rVV10 run on BiSeI (space group P2₁/m, No. 11), atomically thin sheet, 2 ML finished: cleavage energy = 0.31 J/m²
HSE06 run on FeCoGe₄ (space group Cmmm, No. 65) finished: density of states within about 0.4 eV of the Fermi level = 0.163 states/eV per atom, spin polarisation near the Fermi level = 23.34 %, largest spin moment on one atom = 1.692 μB